Computed values

[r2SCAN+U] nickel(II) pyrovanadate(1 1 0) slab (space group C2/m, monoclinic), outermost layer O, subsurface O and Ni: m_loc of the uppermost Ni sites = 1.66 μ_B